Calculated properties

CsCl-type TaMo, (110) surface plane; the study of adsorption in HSE06 (starting from r2SCAN's structures); adsorption energy E_ads of H at the HSE06 level -1.10 eV; adsorption energy E_ads of N at the HSE06 level -2.10 eV; difference in adsorption energies (H minus N) at the HSE06 level 1.00 eV